Compound & Space group & Case & Theory & Remark & Result \\
\hline
monoclinic zirconium(IV) oxide & P21/c, No. 14 & hydrogen on the oxygen site, O_3c site, defect charge +1, N_def = 1×10²⁰ cm⁻³, scattering by carriers omitted & HSE06 (partly with r²SCAN force constants) + T-matrix and Boltzmann transport & the same calculation in r2SCAN missed its lab check on dopants that give free carriers; the defect's scattering is probably a little low; the host's anharmonic force constants fit less well than usual & mean phonon-defect scattering rate from the force-constant change alone (1.5 THz) 0.57 ns⁻¹; mean phonon-defect scattering rate from the force-constant change alone (2 THz) 1.9 ns⁻¹; mean phonon-defect scattering rate from the force-constant change alone (3 THz) 14 ns⁻¹; mean phonon-defect scattering rate from the force-constant change alone (4 THz) 40 ns⁻¹; mean phonon-defect scattering rate from the force-constant change alone (6 THz) 68 ns⁻¹ \\
β-Si3N4(0001) (NH2: 6.0/nm², NH: 6.0/nm²) & - & reaction N-AlMeCl* + N2H4 → N-AlCl(NHNH2)* + CH4 (co-reactant's ligand exchange; following N-H* + AlMe2Cl → N-AlMeCl* + CH4; the grafted Al is bonded to one N and two NH2 of the surface), cell area 1.50 nm² & r²SCAN+rVV10 & charges from the smooth valence density & Bader charge of the reacting Al atom at the transition state 2.44 e; Bader charge of the reacting C atom at the transition state -0.44 e; Bader charge of the reacting N atom at the transition state -1.05 e; Bader charge of the reacting H atom at the transition state 0.37 e \\